DFT results

When Sc3CoAl3Ge2 (#189) (biaxially strained by +1% in the (10-10) plane) is calculated with LDA, the cell volume per atom is 16.1 Å³ per atom.

We ran PBEsol on Be2CdZn2S5 (#160) (at 4 gigapascals) and found that its cell volume per atom is 17.3 Å³ per atom.

We ran HSE06+D3 on AlAsSiSe (#156) and found that its cell volume per atom is 24.3 Å³ per atom.

When ordered In0.25Al0.75As (#25) is calculated with PBEsol, the cell volume per atom is 24.0 Å³ per atom.

When HgPb3S2Se2 (#25) is calculated with HSE06, the cell volume per atom is 26.8 Å³ per atom.

When BaPbGe2O6 (#225) is calculated with r²SCAN, the cell volume per atom is 11.7 Å³ per atom.

When Mg3Hf2TiIr3Ga3 (Imm2) is calculated with r²SCAN, the cell volume per atom is 15.8 Å³ per atom.

When BaSrZnSi (#160) is calculated with PET-OMat-S (machine-learned potential), the cell volume per atom is 34.9 Å³ per atom.